Calculated properties

When ReSb7As24Te48 (#8) is calculated with r2SCAN+rVV10, the shear modulus is 14 GPa and the elastic modulus (E) is 35 GPa. We ran r²SCAN on K2Ni12As7 (#174) and found that its shear modulus is 42 GPa and its elastic modulus (E) is 113 GPa. When YNi3Ge2 (C2/m) is calculated with r²SCAN, the shear modulus is 66 GPa and the elastic modulus (E) is 172 GPa. We ran r²SCAN on Co8Cu (#139) and found that its shear modulus is 92 GPa and its elastic modulus (E) is 240 GPa. We ran r²SCAN on Zn16TcSi15O48 (#1) and found that its shear modulus is 49 GPa and its elastic modulus (E) is 123 GPa. When lutetium molybdate (Lu2Mo3O12) (#15) is calculated with r²SCAN, the shear modulus is 39 GPa and the elastic modulus (E) is 101 GPa. We ran r2SCAN+rVV10 on ZrTeS (#11) and found that its shear modulus is 18 GPa and its elastic modulus (E) is 43 GPa. We ran r²SCAN on NaBaNb2O6 (#123) and found that its shear modulus is 108 GPa and its elastic modulus (E) is 272 GPa. When Sc5Sb4Se (#166) is calculated with r²SCAN, the shear modulus is 44 GPa and the elastic modulus (E) is 109 GPa. We ran r2SCAN+rVV10 on SrCdO2 (R-3m) and found that its shear modulus is 47 GPa and its elastic modulus (E) is 124 GPa. When TbNi2GeP (#107) is calculated with r²SCAN, the shear modulus is 76 GPa and the elastic modulus (E) is 193 GPa. We ran r2SCAN+rVV10 on Cs4ZrTe4 (#137) and found that its shear modulus is 4 GPa and its elastic modulus (E) is 10 GPa. When Pt3Sn2Sb4 (#6) is calculated with GGA-PBEsol, the shear modulus is 44 GPa and the elastic modulus (E) is 116 GPa. We ran r2SCAN+rVV10 on Dy2InTe (#63) and found that its shear modulus is 38 GPa and its elastic modulus (E) is 96 GPa. We ran r²SCAN on YMoN3 (#33) and found that its shear modulus is 75 GPa and its elastic modulus (E) is 195 GPa. We ran r2SCAN+rVV10 on Bi2Sb2Te3 (R-3m) and found that its shear modulus is 20 GPa and its elastic modulus (E) is 51 GPa. When Sc3AsS2 (#71) is calculated with r²SCAN, the shear modulus is 63 GPa and the elastic modulus (E) is 155 GPa. When zircon-type bismuth vanadate is calculated with r²SCAN, the shear modulus is 38 GPa and the elastic modulus (E) is 103 GPa. We ran r²SCAN on MgAg5Zn4 (P4/mmm) and found that its shear modulus is 30 GPa and its elastic modulus (E) is 81 GPa. We ran r²SCAN on Cu2CdSiSeS3 (#8) and found that its shear modulus is 30 GPa and its elastic modulus (E) is 80 GPa. We ran r²SCAN on calcium metasilicate (CaSiO3) (#15) and found that its shear modulus is 44 GPa and its elastic modulus (E) is 112 GPa. We ran r²SCAN on Ir2ZnSi (#225) and found that its shear modulus is 71 GPa and its elastic modulus (E) is 195 GPa. We ran GGA-PBEsol on ScCo3Al2 (#164) and found that its shear modulus is 107 GPa and its elastic modulus (E) is 265 GPa. We ran r²SCAN on Fe5Pt4 (#139) and found that its shear modulus is 64 GPa and its elastic modulus (E) is 175 GPa.